crystal & space group & functional & result \\
\hline
monoclinic PuPtCa$_2$O$_6$ & C2/m, #12 & r2SCAN+U & electric field gradient V$_{zz}$ at Ca -4.30 ×10²¹ V/m²; EFG asymmetry (Ca) 0.48; magnitude of e²qQ/h at the Ca site 4.24 MHz; highest nuclear quadrupole resonance frequency of calcium 0.887 MHz \\
tetragonal ordered Hf$_{0.5}$Zr$_{0.5}$NiPdIn & P$\bar{4}$m2, #115 & r²SCAN & electric field gradient V$_{zz}$ at Hf 1.39 ×10²¹ V/m²; EFG asymmetry (Hf) 0.00; magnitude of e²qQ/h at the Hf site 113 MHz; highest nuclear quadrupole resonance frequency of hafnium 24.2 MHz; electric field gradient V$_{zz}$ at Zr -0.06 ×10²¹ V/m²; EFG asymmetry (Zr) 0.00 \\
orthorhombic Sc$_2$SiSe & Cmcm, #63 & r²SCAN & electric field gradient V$_{zz}$ at Si -2.52 ×10²¹ V/m²; EFG asymmetry (Si) 0.18; electric field gradient V$_{zz}$ at Se -0.71 ×10²¹ V/m²; EFG asymmetry (Se) 0.47 \\
monoclinic K$_3$Po$_2$ & C2/c, #15 & r2SCAN+rVV10 & electric field gradient V$_{zz}$ at Po 90.4 ×10²¹ V/m²; EFG asymmetry (Po) 0.04 \\